strontium astatide (SrAt2) (space group P-3m1) | r²SCAN+D3(BJ) | volume per atom: 48.8 Å³ per atom